Simulation summary

Calculations on Zn3S2Te [I-4m2] with DFT-r2SCAN yield a formation energy from the elements of -0.79 eV per atom.